Formula & Symmetry & Case & Method & Energy of formation [eV per atom] & measured \\
\hline
Cu3InO6 & C2/m & - & r²SCAN & -0.79 & - \\
SrAu$_2$O$_4$ & I4$_1$/a & - & r²SCAN+rVV10 & -1.29 & - \\
layered perovskite Sr$_2$TiO$_4$ & - & - & PBE0 & -3.19 & formation enthalpy -2287.4 kJ/mol (298 K) \\
ordered Mg$_{0.75}$Zn$_{0.25}$S & P-43m & - & r²SCAN & -1.47 & - \\
VS & P6$_3$/mmc & - & r²SCAN & -1.32 & formation enthalpy -188 kJ/mol (B8, 298 K) \\
Na2Te2O5 & C2/c & - & r²SCAN & -1.45 & - \\
CuSi26C27 & F-43m & - & r²SCAN & -0.20 & - \\
KCaCl3 & Pnma & - & r²SCAN+rVV10 & -2.63 & formation enthalpy -1244.3 kJ/mol (orthorhombic, 298 K) \\
AsN$_9$ & P2$_1$/c & - & r²SCAN+rVV10 & 0.63 & - \\
SmAuIn & P-62m & - & r²SCAN & -0.87 & - \\
RbAg$_4$In$_8$ & I4/mmm & - & r²SCAN & -0.08 & - \\
Mg$_{16}$Sn$_{15}$SiO$_{48}$ & R3 & - & r²SCANh & -2.34 & - \\
ZnHfN2 & P3m1 & - & r²SCAN & -1.19 & - \\
ZnBeSi$_2$N$_4$ & I-4 & - & r²SCAN & -1.13 & - \\
Sc$_{17}$AlMo$_3$O$_{36}$ & P1 & - & r²SCANh & -3.48 & - \\
orthorhombic ZnGeN$_2$ & Pna2$_1$ & non-spin-polarized & r²SCANh & -0.35 & - \\
NdZnIn & P6$_3$/mmc & - & r²SCAN & -0.56 & - \\
Pt$_3$In$_2$Sb & Cmcm & - & r²SCAN+rVV10 & -0.59 & - \\
VW2B4 & Immm & - & r²SCAN & -0.53 & - \\
schafarzikite-type MnSb$_2$O$_4$ & - & - & r²SCAN & -1.58 & - \\
orthorhombic BiNbO$_4$ & - & - & r²SCAN+rVV10 & -2.35 & - \\
Ca$_{19}$Ag$_8$N$_7$ & Fm-3m & - & r²SCAN & -0.61 & - \\
GdSn$_3$ & Pm-3m & - & r²SCAN & -0.42 & formation enthalpy -49.65 kcal/mol (AuCu3 type) \\
SrCrF4 & I4/mcm & - & HSE06 & -3.46 & - \\